compound; space group; functional; result
Cs2Ag2HfSe3S; P1; ωB97X; calculated minimum direct band gap 7.700 eV
orthorhombic Sc5Al3N8; #47; r2SCAN0; mean atomic volume 10 Å3/atom